crystal & symmetry & system & method & remark & total magnetic moment per atom [μB/atom] \\
\hline
GdSi(010) surface & Pnma & 5.8 Å film & HISS & - & 3.71 \\
Fe2AgS3 & P21/c & (010) surface, 9.2 Å film & r2SCAN & - & 0.96 \\
Hf2NiAg3 & P4mm & (110) surface, 7.2 Å film & PBEsol & - & 0.00 \\
CrMn$_{2}$Ni(110) surface & Fm$\bar{3}$m & 4.0 Å film & PBEsol & doubtful & 1.06 \\
BaCa$_{2}$RuFe$_{2}$O$_{9}$ & P3m1 & - & HSEsol & - & 0.80 \\
double perovskite Ba$_{2}$NiMoO$_{6}$ & Fm$\bar{3}$m & - & LDA & - & 0.20 \\
FePt$_{2}$Zn & P4/mmm & - & mBEEF & - & 0.92 \\
Fe$_{3}$Al$_{2}$ & Fdd2 & - & HSE06 & - & 1.52 \\
TiNb2V & F-43m & (110) surface, 9.0 Å film & BEEF-vdW & - & 0.38 \\
NbRhCoGa & F-43m & (110) surface, 8.6 Å film & r2SCAN & - & 0.27 \\
CoPtNi$_{2}$(100) surface & I4/mmm & 5.4 Å film & HSE06 & - & 1.14 \\
Cr2Te2BrI & Pmm2 & sheet, 2 layers & rVV10 & - & 1.01 \\
Cr$_{2}$Fe(010) surface & Fmmm & 9.7 Å film & PBEsol & - & 0.58 \\
Ti6Co5Ir & Immm & - & HSE06 & - & 0.45 \\
ZrMnRh$_{2}$(110) surface & Fm$\bar{3}$m & 6.6 Å film & r2SCAN & - & 1.10 \\
Fe2Pt & I41/amd & (001) surface, 22.6 Å film & r2SCAN & - & 2.18 \\
Zr$_{3}$VTe$_{8}$ & R$\bar{3}$m & sheet, 1 layer & HSE06+D3(BJ) & - & 0.15 \\
In$_{2}$V$_{2}$O$_{7}$(110) surface & C2/m & 15.4 Å film & HSE06 & - & 0.06 \\
CsAgRuCl6 & P312 & - & HSE06 & - & 0.22 \\
YTi$_{2}$Ga$_{2}$ & I4/mmm & - & SCAN+rVV10 & - & 0.44 \\
Mn$_{3}$Co$_{5}$ & Pmm2 & - & PBEsol & doubtful & 0.51 \\
Hf$_{4}$VN$_{4}$(100) surface & I4/m & 3.4 Å film & PBEsol & - & 0.29 \\
TaCrGe & P-62m & (10-10) surface, 11.6 Å film & PBEsol & - & 0.24 \\
Cr$_{4}$AlTe$_{8}$(001) surface & F$\bar{4}$3m & 5.5 Å film & PBEsol & - & 0.85 \\